compound; case; theory; remark; result
a-SiO₂ (4.1 OH/nm²); "C atom (in a molecule with no bond to the surface; bonded to 2 H and 2 C; one of 2 alike) of intact adsorbed BuOH, coverage 0.69 per nm²"; PBEsol ΔSCF on r2SCAN+rVV10 geometries; "not checked against measurements; one small patch, and a learned potential made the glass; the surface is metastable, as it has a lower form"; core-level C 1s binding-energy shift (relative to C bonded to 2 H and 2 C in gaseous BuOH, a mean over 2 such atoms) -0.80 eV
fluorinated wurtzite ZnO(10-10), with 11.9 F per nm²; "C atom (in C2H6Ga; bonded to 3 H and Ga; one of 2 alike) of reacted GaMe3 (split into C2H6Ga (on F and O) and CH3 (on Zn)), coverage 0.75 per nm²"; PBEsol ΔSCF on r2SCAN+rVV10 geometries; "not checked against measurements; the surface is metastable, as it has a lower form; other products may be lower"; C 1s core-level shift relative to C bonded to 3 H and Ga in gas-phase GaMe3 0.09 eV
clean monoclinic ZrO₂(1̄11) surface; "C atom (bonded to 3 H and C; one of 2 alike) of intact adsorbed ZnEt2, coverage 0.75 per nm²"; HSE06 ΔSCF on r2SCAN+rVV10 geometries; not checked against measurements; core-level C 1s binding-energy shift relative to C bonded to 3 H and C in gaseous ZnEt2 -0.65 eV
bare Mo(110); "C atom (in C2H6N; bonded to 3 H and N; one of 2 alike) of the adsorbed product of the step Ti(NMe2)4 → Ti(NMe2)3* + NMe2*, coverage 0.89 per nm²"; PBEsol ΔSCF on r2SCAN+rVV10 geometries; "not checked against measurements; the product may have lower forms"; core-level C 1s binding-energy shift (relative to C bonded to 3 H and N in gaseous Ti(NMe2)4, a mean over 8 such atoms, after adding the adsorbate-free surface's work function) -0.67 eV
a-Ta₂O₅ (4.7 OH/nm²); C atom (bonded to 3 H and C) of intact adsorbed EtSH, coverage 0.79 per nm²; PBEsol ΔSCF on r2SCAN+rVV10 geometries; "not checked against measurements; one small patch, and a learned potential made the glass; the surface is metastable, as it has a lower form"; ΔE_B(C 1s) relative to C bonded to 3 H and C in C2H5SH(g) -1.35 eV
SiO₂/4H-SiC(112̄0) structure after nitridation; "C atom (bonded to 1 C at 1.65 Å and 3 Si at 1.92 to 1.94 Å; bonded to the added C; 7.0 Å into the 4H-SiC from the other interface) at C on Si's site (charge 0; 6.8 Å into the 4H-SiC from the interface) in a stack"; HSE06 ΔSCF; "atoms' shifts narrowly missed their lab check; one small model of the interface"; ΔE_B(C 1s) relative to the same atom in the defect-free system 0.69 eV
hydroxylated (1̄11) facet of m-HfO₂ bearing 2.3 terminal and 2.3 bridging OH groups plus 2.3 adsorbed H₂O per nm²; "C atom (bonded to 3 H and C; one of 2 alike) of intact adsorbed iPrOH, coverage 0.76 per nm²"; PBEsol ΔSCF on r2SCAN+rVV10 geometries; not checked against measurements; carbon 1s binding-energy shift relative to gas-phase (CH3)2CHOH C bonded to 3 H and C, averaged over 2 such atoms -0.50 eV
hydroxylated alpha-phase Al₂O₃ (0001) with 15.3 × 10¹⁴ bridging OH groups per cm²; "C atom (in C13H17HfO; bonded to H, 2 C and Hf; C-C 1.41 to 1.42 Å, C-Hf 2.55 Å; one of 4 alike) of the adsorbed product of the step O-H* + Hf(MeCp)2Me(OMe) → O-Hf(MeCp)2(OMe)* + CH4, coverage 0.73 per nm²"; r2SCAN ΔSCF on r2SCAN+rVV10 geometries; "not checked against measurements; the product may have lower forms"; "core-level C 1s binding-energy shift (relative to C bonded to H, 2 C and Hf in gaseous Hf(MeCp)2Me(OMe), a mean over 4 such atoms) -1.61 eV; initial-state part of the C 1s shift (relative to C bonded to H, 2 C and Hf in gaseous Hf(MeCp)2Me(OMe), a mean over 4 such atoms) -0.86 eV; final-state (screening) part of the C 1s shift (relative to C bonded to H, 2 C and Hf in gaseous Hf(MeCp)2Me(OMe), a mean over 4 such atoms) -0.75 eV"
TiSi₂(001) (Strukturbericht C54, clean surface); C atom (bonded to 3 H and C, and to Ti of the surface) of intact adsorbed Ta(NtBu)(NEt2)3, coverage 0.64 per nm²; RPBE ΔSCF on r2SCAN+rVV10 geometries; "not checked against measurements; the thin slab distorts; the surface is metastable, as it has a lower form; partly dissociated, with a bond stretched by over 18%; at best metastable, as a reacted form is lower; a bond of the surface opens"; core-level C 1s binding-energy shift (relative to C bonded to 3 H and C in gaseous Ta(NtBu)(NEt2)3, 1.53 Å from its heavy neighbour, after adding the adsorbate-free surface's work function) -0.93 eV
TaN(100) (cubic, clean, distorted); C atom (bonded to 3 H and C) of intact adsorbed BuSH, coverage 0.65 per nm²; RPBE ΔSCF on r2SCAN+rVV10 geometries; "not checked against measurements; the thin slab distorts; the surface is metastable, as it has a lower form; the slab is probably too thin, so it may be 0.4 eV off; the hole is probably overscreened in this small cell"; core-level C 1s binding-energy shift (relative to C bonded to 3 H and C in gaseous BuSH, after adding the adsorbate-free surface's work function) -1.55 eV
Ru(0001)-(2×2) with 0.25 ML of O in hcp sites; "C atom (in C8H20N2Si; bonded to N and 3 C; C-N 1.47 Å, C-C 1.53 Å) of reacted SiH2(NHtBu)2 (split into C8H20N2Si (on O and Ru) and 2 × H (on Ru)), coverage 0.57 per nm²"; RPBE ΔSCF on r2SCAN+rVV10 geometries; "not checked against measurements; other products may be lower"; core-level C 1s binding-energy shift (relative to C bonded to N and 3 C in gaseous SiH2(NHtBu)2, after adding the adsorbate-free surface's work function) -0.47 eV
bare TiN(100); "C atom (in C2H5; bonded to 2 H and C, and to Ti of the surface) of the adsorbed product of the step AlEt3 → AlEt2* + Et*, coverage 0.86 per nm²"; PBEsol ΔSCF on r2SCAN+rVV10 geometries; "not checked against measurements; the product may have lower forms"; core-level C 1s binding-energy shift (relative to C bonded to 3 H and C in gaseous AlEt3, after adding the adsorbate-free surface's work function) -4.13 eV
bare Cu(111); C atom (bonded to 2 H, N and C) of intact adsorbed (3-aminopropyl)triethoxysilane, coverage 0.67 per nm²; RPBE ΔSCF on r2SCAN+rVV10 geometries; not checked against measurements; core-level C 1s binding-energy shift (relative to C bonded to 2 H, N and C in gaseous APTES, after adding the adsorbate-free surface's work function) -0.44 eV
bare InAs(110) surface; "C atom (in C2H5; bonded to 3 H and C) of the adsorbed product of the step ZnEt2 → ZnEt* + Et*, coverage 0.64 per nm²"; PBEsol ΔSCF on r2SCAN+rVV10 geometries; "not checked against measurements; the product may have lower forms"; core-level C 1s binding-energy shift relative to C bonded to 3 H and C in gaseous ZnEt2 -1.35 eV
dimerized Ge(100) (2×1) with a monolayer of H, one on each dimer atom; "C atom (in C6H18N3Sn; bonded to 3 H and N; one of 6 alike) of the adsorbed product of the step Ge-H* + Sn(NMe2)4 → Ge-Sn(NMe2)3* + HNMe2, coverage 0.78 per nm²"; r2SCAN ΔSCF on r2SCAN+rVV10 geometries; "not checked against measurements; the product may have lower forms"; "ΔE_B(C 1s) vs. gas-phase Sn[N(CH3)2]4 (C bonded to 3 H and N) -1.16 eV; C 1s core-electron binding-energy shift excluding final-state relaxation, relative to C coordinated by 3 H and N in gas-phase Sn(NMe₂)₄ 0.07 eV; final-state (screening) part of the C 1s shift relative to C bonded to 3 H and N in gaseous Sn(NMe2)4 -1.23 eV"
clean (0001) surface of β-Si₃N₄; "C atom (bonded to 3 H and N; C-N 1.49 Å; one of 6 alike) of intact adsorbed Ti(NMe2)4, coverage 0.67 per nm²"; HSE06 ΔSCF on r2SCAN+rVV10 geometries; "not checked against measurements; the surface is metastable, as it has a lower form; at best metastable, as a reacted form is lower"; shift of the C 1s binding energy relative to C bonded to 3 H and N in gaseous Ti(NMe2)4, mean over 8 alike atoms 0.54 eV
adsorbate-free CoSi₂(111) cut to expose an intact Si-Co-Si sandwich layer; "C atom (bonded to 3 H and Si; one of 3 alike) of intact adsorbed SiMe3(OMe), coverage 0.91 per nm²"; r2SCAN ΔSCF on r2SCAN+rVV10 geometries; "not checked against measurements; the hole is probably overscreened in this small cell"; core-level C 1s binding-energy shift (relative to C bonded to 3 H and Si in gaseous SiMe3(OMe), after adding the adsorbate-free surface's work function) -0.13 eV
uncovered (110) face of tungsten; "C atom (bonded to H, 2 C and Zr, and to W of the surface; one of 2 alike) of intact adsorbed ZrCp(NMe2)3, coverage 0.88 per nm²"; r2SCAN ΔSCF on r2SCAN+rVV10 geometries; "not checked against measurements; partly dissociated, with a bond stretched by over 18%"; "core-level C 1s binding-energy shift (relative to C bonded to H, 2 C and Zr in gaseous ZrCp(NMe2)3, after adding the adsorbate-free surface's work function) -0.76 eV; initial-state part of the C 1s shift (relative to C bonded to H, 2 C and Zr in gaseous ZrCp(NMe2)3, after adding the adsorbate-free surface's work function) 1.82 eV; final-state (screening) part of the C 1s shift (relative to C bonded to H, 2 C and Zr in gaseous ZrCp(NMe2)3, after adding the adsorbate-free surface's work function) -2.58 eV"
surface-hydroxylated anatase TiO₂(001) (4.7 OH_t/nm²); "C atom (in C9H24N3Ti; bonded to 3 H and C; one of 3 alike) of the adsorbed product of the step O-H* + Ti(NEtMe)4 → O-Ti(NEtMe)3* + HNEtMe, coverage 0.78 per nm²"; r2SCAN ΔSCF on r2SCAN+rVV10 geometries; "not checked against measurements; the real surface's full reconstruction is left out; the product may have lower forms"; "core-level C 1s binding-energy shift (relative to C bonded to 3 H and C in gaseous Ti(NEtMe)4) -0.19 eV; initial-state part of the C 1s shift (relative to C bonded to 3 H and C in gaseous Ti(NEtMe)4) 0.62 eV; final-state (screening) part of the C 1s shift (relative to C bonded to 3 H and C in gaseous Ti(NEtMe)4) -0.81 eV"
clean Si(100)-p(2×2) surface with asymmetric dimers; C atom (bonded to H and 2 C) of intact adsorbed Pt(MeCp)Me3, coverage 0.85 per nm²; HSE06 ΔSCF on r2SCAN+rVV10 geometries; "not checked against measurements; partly dissociated, with a bond stretched by over 18%; at best metastable, as a reacted form is lower"; core-level C 1s binding-energy shift (relative to C bonded to H, 2 C and Pt in gaseous Pt(MeCp)Me3, 1.43, 1.43 and 2.33 Å from its heavy neighbours) -1.04 eV
clean (010) surface of β-Ga₂O₃; "C atom (in C2H5; bonded to 3 H and C) of reacted ZnEt2 (split into C2H5Zn (on Ga and O) and C2H5 (on Ga)), coverage 0.73 per nm²"; PBEsol ΔSCF on r2SCAN+rVV10 geometries; "not checked against measurements; the surface is metastable, as it has a lower form; other products may be lower"; core-level C 1s binding-energy shift relative to C bonded to 3 H and C in gaseous ZnEt2 0.14 eV
Ir(111)-(2×2) with 0.25 ML of O in fcc sites; "C atom (bonded to 3 F and C; one of 2 alike) of intact adsorbed hexafluoroacetylacetone (enol), coverage 0.98 per nm²"; RPBE ΔSCF on r2SCAN+rVV10 geometries; "not checked against measurements; a bond of the surface opens"; core-level C 1s binding-energy shift (relative to C bonded to 3 F and C in gaseous Hhfac, a mean over 2 such atoms, after adding the adsorbate-free surface's work function) -1.76 eV
clean hexagonal La₂O₃(0001); "C atom (bonded to 3 H and N; one of 4 alike) of intact adsorbed SiMe2(NMe2)2, coverage 0.83 per nm²"; r2SCAN ΔSCF on r2SCAN+rVV10 geometries; "not checked against measurements; a little less sure, as it converged slowly"; "C 1s core-electron binding energy shift (ΔCEBE) from C with 3 H and one N as bonded neighbors in an isolated Me2Si(NMe2)2 molecule -1.30 eV; final-state effect on the carbon 1s binding energy shift measured from C with 3 H and one N as bonded neighbours in Me2Si(NMe2)2 vapour -1.14 eV"
uncovered (0001) face of cobalt; "C atom (bonded to H and 2 C, and to Co of the surface; C-C 1.42 to 1.44 Å, C-surface Co 2.04 Å; one of 3 alike) of intact adsorbed aniline, coverage 1.19 per nm²"; r2SCAN ΔSCF on r2SCAN+rVV10 geometries; not checked against measurements; "core-level C 1s binding-energy shift (relative to C bonded to H and 2 C in gaseous aniline, a mean over 3 such atoms, after adding the adsorbate-free surface's work function) -0.32 eV; initial-state part of the C 1s shift (relative to C bonded to H and 2 C in gaseous aniline, a mean over 3 such atoms, after adding the adsorbate-free surface's work function) 2.44 eV; final-state (screening) part of the C 1s shift (relative to C bonded to H and 2 C in gaseous aniline, a mean over 3 such atoms, after adding the adsorbate-free surface's work function) -2.76 eV"